First-principles data

With DFT-HSE06, we obtain for an In–N defect pair (InSn–NO) in rutile tin(IV) oxide [P4_2/mnm, no. 136] (charge +3, spin 1/2, about C1 symmetry, nucleus: Sn with 6 O at 2.02 to 2.24 Å, 3.1 Å from the atom with the most spin) (remark: the isotropic part lacks core polarization) an A(¹¹⁹Sn) principal value (smallest in magnitude) of -178 MHz, an intermediate-magnitude principal component of the tin-119 hyperfine interaction of -179 MHz and a principal ¹¹⁹Sn hyperfine coupling constant of largest magnitude of -215 MHz.